DFT results

Q: What does BEEF-vdW give for monoclinic ScInTeSe [Pm] (1 + 1 superlattice)?
A: The density of states within about 0.4 eV of the Fermi level is 0.512 states/eV per atom.